gaseous SiCl3(O2CH), name: trichloro(formato)silane
functional: CCSD(T)//ωB97X-D3(BJ)
remark: not checked against measurements
ionization energy without geometry relaxation: 11.59 eV
adiabatic ionization energy: 10.79 eV
adiabatic electron affinity: 0.66 eV
first VDE of the corresponding monoanion: 3.06 eV

gas-phase dissociative electron attachment e⁻ + IrCp(CO) → Ir(CO) + Cp⁻
functional: B2GP-PLYP-D3(BJ)//ωB97X-D3(BJ)
remark: not checked against measurements; a ground state's spin is unsure
E$_{th}$ (thermochemical, 0 K): 1.41 eV